Q: What does r2SCAN+rVV10 give for a (311) slab of HfTc2Sb (space group Fm-3m)?
A: The work function φ is 4.03 eV.